Calculated properties

Formula & Symmetry & System & Theory & Result \\
\hline
Ca$_3$Ru$_4$Ge$_4$ & I-43m & substitutional Ga impurity at the Ge site, 1 out of 12 & r2SCAN & density of states within about 0.4 eV of the Fermi energy 0.502 states/eV per atom \\
HfCrSi & Pnma & - & SevenNet-l3i5 (machine-learned potential) & cell volume per atom 15.3 Å³ per atom \\
SnGe$_2$SiSe$_8$ & P2 & - & PBEsol & B$_0$ 18 GPa \\
ZrIrCoZn & F-43m & - & MACE-MPA-0 (machine-learned potential) & B$_0$ 184 GPa \\